Simulation summary

At the rev-vdW-DF2 level, Ga on the Si site (Ga_{Si}) in trigonal Sc3Zn4Si2 in P31m (1 in 6) shows a density of states within about 0.4 eV of the Fermi energy of 0.343 states/eV per atom. At the r2SCAN level, neutral interstitial N (N_{i}) in tetragonal CaY2SnN in P4/mmm (30-atom cell) shows a density of states within about 0.4 eV of the Fermi energy of 0.350 states/eV per atom.